DFT results

* TaNb2O3 (space group #123): r2SCAN, with independent particles k_film(193 nm) 1.60, Re(ñ) of the film at 193 nm 1.71, thickness for OD 3 at 193 nm 67 nm